## Rh3Pt2Ga3 (Immm)
r²SCAN results
remark: metallic, and in good metals electrons carry most of the heat
bulk modulus divided by modulus of rigidity: 3.82
longitudinal sound velocity: 4.66 km/s
transverse acoustic velocity: 2.05 km/s
average speed of sound: 2.32 km/s
TD: 285 K
minimum lattice contribution to the thermal conductivity: 0.83 W/m·K